DFT results

With r2SCAN+rVV10, we obtain for a polar Pca2_1 ZrO2(111) slab between the (0001) faces of two ruthenium electrodes shorted together (6 cation planes thick, hcp Ru strained to fit the film, abrupt single-domain model, polarization counted from cubic fluorite, with 1/2 O added for each outermost cation at its top interface, polarized toward the top interface, at the interface that the polarization points toward) (remark: not checked against measurements) a density of atomic contacts across the interface between film-side O and electrode-side Ru of 15.3 per nm², a shortest distance from a film oxygen atom to an electrode ruthenium atom of 1.95 Å, a mean separation of film O and electrode Ru atoms in contact across the interface of 2.13 Å, a density of atomic contacts across the interface between film-side Zr and electrode-side Ru of 28.4 per nm², a shortest distance from a film zirconium atom to an electrode ruthenium atom of 2.99 Å and a mean separation of film Zr and electrode Ru atoms in contact across the interface of 3.51 Å.